Compound; Space group; experiment; Theory; Calculated direct band gap [eV]
Na2H2S; C2/c, monoclinic; -; evGW0@r2SCAN; 6.276
CsRhTe2; R-3m; -; HSE06 hybrid DFT; 1.185
baddeleyite-type TiO2; P21/c; TiO2 (anatase, I41/amd): smallest direct gap = 3.5 eV; B3PW91; 4.132
InGaAl2N4; I-4; -; HSE06 hybrid DFT; 3.325